Crystal; Symmetry; System; Method; θCW (linear response) [K]; Width of the magnon spectrum calculated by linear response [meV]
tetragonal strontium iron oxide (Sr₃FeO₅); P4/mmm, No. 123; transition: Curie; r2SCAN linear response; 1037; 309